AgSbS (space group No. 12) | r²SCAN (remark: without LO-TO splitting) | highest-frequency Γ mode without LO–TO splitting: 295 cm-1
GaBF4 (space group I-42m) | PET-MAD-S 1.6 (machine-learned potential) (remark: without LO-TO splitting) | highest-frequency Γ mode without LO–TO splitting: 1006 cm-1
GeSc2STe3 (space group No. 160) | r2SCAN+rVV10 (remark: without LO-TO splitting) | highest-frequency Γ mode without LO–TO splitting: 288 cm-1
RbO2Cl (space group No. 63) | r2SCAN+D4 (remark: without LO-TO splitting) | highest-frequency Γ mode without LO–TO splitting: 826 cm-1
MgB2GeN4 (space group I-42m), +1.2% uniaxial strain along [100] | r²SCAN (remark: without LO-TO splitting) | highest-frequency Γ mode without LO–TO splitting: 934 cm-1
PdAg7 (space group No. 225) | HSE (remark: without LO-TO splitting) | highest-frequency Γ mode without LO–TO splitting: 168 cm-1
Sc2In2S (space group R-3m), -1% uniaxial strain along [11-20] | PET-MAD-S 1.6 (machine-learned potential) (remark: without LO-TO splitting) | highest-frequency Γ mode without LO–TO splitting: 355 cm-1
LuAl (space group No. 221) | r²SCAN (remark: without LO-TO splitting) | highest-frequency Γ mode without LO–TO splitting: 243 cm-1
AgHg2ScSe4 (space group I-42m) | GGA-PBEsol (remark: without LO-TO splitting) | highest-frequency Γ mode without LO–TO splitting: 263 cm-1
Rb4IrO4 (space group No. 12) | MACE-MPA-0 (machine-learned potential) (remark: without LO-TO splitting) | highest-frequency Γ mode without LO–TO splitting: 628 cm-1
Sc2Hf2O7 (space group C2/m) | SevenNet-l3i5 (machine-learned potential) (remark: without LO-TO splitting) | highest-frequency Γ mode without LO–TO splitting: 910 cm-1
Ti2Bi (space group I4/mmm) | PET-MAD-S 1.6 (machine-learned potential) (remark: without LO-TO splitting) | highest-frequency Γ mode without LO–TO splitting: 251 cm-1